DFT results

Calculations on the (110) cubic MgZrPdZn surface in F-43m, No. 216 (18.3 Å thick film) with r2SCAN yield a density of states within about 0.2 eV of the Fermi level of 0.504 states/eV per atom. With HSE06+D3, we obtain for a sheet of Sc2Se3 in R-3m (3 layers) an ionization potential of 6.93 eV. With PBEsol, we obtain for monoclinic V2Se3 in P2_1/m, No. 11 a bulk modulus of 85 GPa. Calculations on the (100) monoclinic Pd4AuSn surface in C2/m, No. 12 (16.7 Å thick film) with OFR2 (remark: doubtful: it includes the strain energy of another functional's geometry) yield a surface energy of 1.56 J/m².